First-principles data

r2SCAN meta-GGA predicts that hexagonal Sr<sub>2</sub>HgF<sub>6</sub> (space group P-62m) has a ΔE<sub>f</sub> of -3.33 eV/atom.
HSE06 hybrid DFT predicts that monoclinic Li<sub>3</sub>In<sub>3</sub>Sn<sub>2</sub>Si (space group Cc) has a calculated energy gap of 0.34 eV.